Calculated properties

Formula; Space group; Case; Theory; Result
PtAg3; Pm-3m, #221; +2% (111) biaxial strain; HSE12s; volume 17.3 Å3/atom
WMoSiGe3; Amm2, #38; -; PET-OMAD-S (machine-learned potential); bulk modulus B 186 GPa